Simulation summary

At the DFT (r2SCAN) level, an O atom (bonded to 1 In, 1 Ga and 2 Zn; 3.60 Å from the defect) at an O vacancy (charge +2; the missing O was bonded to 1 Ga and 3 Zn; nearest metals Zn at 2.1 Å, Zn at 2.1 Å, Ga at 2.1 Å, Zn at 2.3 Å and Ga at 3.1 Å) in amorphous-phase InGaZnO4 (remark: such values missed their lab check; a learned potential made the glass) shows a C_Q(¹⁷O) of 2.99 MHz and a quadrupole asymmetry parameter η of 0.40.